DFT results

A neutral palladium vacancy (next to 2 Nb, 8 Pd and 2 Sn) in tetragonal NbPd6Sn (P4/mmm) (32 atoms per supercell, pure elements as reference) was studied in r²SCAN, where its formation energy E_f equals 1.76 eV.
Within LDA, a tungsten dopant on a ruthenium site in cubic ruthenium(IV) oxide (Pa-3) (substituted fraction x = 1/8) (remark: doubtful: it includes the strain energy of another functional's geometry) is found to have an energy of substitution of -2.44 eV.
Within GGA-PBEsol, a neutral tin-on-germanium antisite (next to 5 S and 1 Se) in triclinic Sn8Ge2S9Se (P1) (simulation box of 40 atoms) is found to have a mean outward displacement of first-shell atoms from the defect site of 0.094 angstrom and a largest atomic shift in the host crystal of 0.160 angstrom.
A lithium dopant on an aluminum site in 2H-aluminum nitride (substituted fraction x = 1/36) was studied in r2SCAN+D3(BJ), where its energy of substitution equals 6.23 eV.
A neutral selenium vacancy in a sheet of SbSe2 (simulation box of 48 atoms) was studied in r²SCAN, where its z_max − z_min of the atomic positions equals 3.616 angstrom, its mean outward displacement of first-shell atoms from the defect site equals 0.041 angstrom and its largest atomic shift in the host crystal equals 0.295 angstrom.
Within GGA-PBEsol, the (0 0 1) surface plane of monoclinic CoPTe (P2_1/c) (11.5 Å slab) is found to have an average nearest-neighbor distance of 2.251 angstrom, a separation of the film's two opposite outermost atomic planes of 9.726 angstrom and a minimum interatomic distance of 2.097 angstrom.
Within r²SCAN, In substituting for Sb in Ca2Pd6Sb3 (P31m) (1 in 9) is found to have an energy of substitution of 0.72 eV.
The (1 0 0) surface plane of tetragonal CaIrNiP2 (I-4m2) (3.9 Å slab) was studied in GGA-PBEsol, where its surface formation energy equals 1.18 J/m².
Within vdW-DF-cx, a neutral Sn-on-Fe antisite in FeCoSn4 (I422) (24-atom cell) (remark: doubtful) is found to have a total spin moment per cell of 4.891 Bohr magnetons.
Zr substituting for Cu in Ca2CuO3 (Immm) (20% Zr) was studied in r²SCAN, where its unit-cell edge length a equals 3.248 angstrom, its lattice parameter b equals 3.832 angstrom, its cell parameter along the c axis equals 12.43 angstrom, its average distance from the impurity site to the 4 nearest atoms equals 2.011 angstrom and its volume change per atom equals 4.066 %.
Within HSE, a lead dopant on a ruthenium site in CsCl-type ruthenium aluminide (substituted fraction x = 1/16) is found to have an energy of substitution of 1.30 eV.
triclinic PbSnS2 (P1) was studied in GGA-PBEsol, where its unit-cell edge length a equals 4.106 angstrom, its lattice parameter b equals 7.117 angstrom and its cell parameter along the c axis equals 10.87 angstrom.